{"compound": "Sc6Fe2Ir intermetallic", "space_group": "Immm, #71", "method": "r²SCAN", "distance between nearest iron atoms [angstrom]": 2.12, "minimum Sc–Fe interatomic distance [angstrom]": 2.61, "minimum Sc–Ir interatomic distance [angstrom]": 2.66}